Calculated properties

Crystal  Space group  Case  Functional  Result
Ge2Sb2Se5  P-3m1  negative charge carriers (e⁻)  HSE06+SOC  peak τ-scaled power factor σS²/τ at room temperature 9.7 ×10¹⁰ W/(m K² s); peak τ-scaled power factor σS²/τ at 600 K 22 ×10¹⁰ W/(m K² s); peak τ-scaled power factor σS²/τ at 900 K 28 ×10¹⁰ W/(m K² s)
Cd2Ge2AsP3  C2  -  HSE06+SOC  900 K conductivity-to-relaxation-time ratio (undoped) 0.00085 ×10¹⁸ per Ω m s